First-principles data

| Formula | Case | Method | Remark | Result |
|---|---|---|---|---|
| gaseous Al(N(CH3)2)3 | 10 Pa in 100 Pa of N2 | unimolecular rate theory on ωB97M(2)//PBE0-D3(BJ) | the same calculation in ωB97M-V missed its lab check on main-group rates; the vapour is mostly oligomers, which may decompose faster; faster routes may be missing | log10 of the total one-step unimolecular decomposition rate by way of monomers in s⁻¹ (100 °C) -19.0; log10 of the total one-step unimolecular decomposition rate by way of monomers in s⁻¹ (200 °C) -10.5; log10 of the total one-step unimolecular decomposition rate by way of monomers in s⁻¹ (300 °C) -5.0; log10 of the total one-step unimolecular decomposition rate by way of monomers in s⁻¹ (400 °C) -1.2; temperature at which the total one-step unimolecular decomposition rate by way of monomers reaches 0.01 s⁻¹ 375 °C |
| gaseous BH3 | 10 Pa in 100 Pa of N2 | unimolecular rate theory on PBE0-D3(BJ) | the same calculation in ωB97M-V missed its lab check on main-group rates; the vapour is mostly oligomers, which may decompose faster; faster routes may be missing | log10 of the total one-step unimolecular decomposition rate by way of monomers in s⁻¹ (100 °C) -48.2; log10 of the total one-step unimolecular decomposition rate by way of monomers in s⁻¹ (200 °C) -34.6; log10 of the total one-step unimolecular decomposition rate by way of monomers in s⁻¹ (300 °C) -25.7; log10 of the total one-step unimolecular decomposition rate by way of monomers in s⁻¹ (400 °C) -19.4 |